Simulation summary

Nb on Ga's site in zinc-blende GaP (space group F-43m) (charge +1, spin 1/2, about D2d symmetry, nucleus: P with 3 Ga at 2.39 to 2.41 Å and 1 Nb at 2.42 Å, 2.42 Å from the atom with the most spin, mean of 4 alike) was studied in HSE06 (remark: the isotropic part lacks core polarization), where its smallest-magnitude principal value of the ³¹P hyperfine tensor equals -46.3 MHz, its median-magnitude eigenvalue of A(³¹P) equals -49.1 MHz and its ³¹P A-tensor principal component of greatest magnitude equals -58.9 MHz.